Calculated properties

As impurity at the bcc Mo Σ7 (321)[-111] symmetric tilt GB, solute coverage of one atom per 0.93 nm² by r²SCAN (remark: not checked against measurements) -> free-surface segregation energy, ΔE_seg^FS, relative to substitutional solute in bulk Mo, for the lowest-energy site on either fracture surface (negative = segregation favored) -3.04 eV